Simulation summary

[r2SCAN] ilmenite-type MnCoO₃(101̄4) surface: surface energy γ = 1.30 J m-2
[RPBE] Co₄GaGe₃ (cobalt gallium germanide) in R3, (101̄1) slab: surface energy γ = 1.18 J m-2
[r2SCAN] BaPt3Au2 in P6/mmm, (20-21) surface: surface energy γ = 1.23 J m-2
[r2SCAN] AgMg15Si16O48 in Cmm2, (111) surface (remark: may be polar): surface energy γ = 0.89 J m-2